First-principles data

orthorhombic NbMo in Cmmm, orthorhombic was studied in r²SCAN, where its volume equals 16.7 Å³ per atom.